compound; space group; method; surface energy per unit area [J m⁻²]
scandium oxysulfide(21-30) slab; P6_3/mmc, hexagonal; r2SCAN; 1.1
Ag2 Ge1 Te4 Zn1(101) slab; I-42m, tetragonal; r2SCAN; 0.2